Calculated properties

ordered In₀.₂₅Ga₀.₇₅Te in P6₃mc, #186, Sn substituting for Ga (site 1 of 3), sublattice concentration 1/18 by HSE06+D3(BJ) (remark: doubtful: it includes the strain energy of another functional's geometry) -> substitutional energy 1.29 eV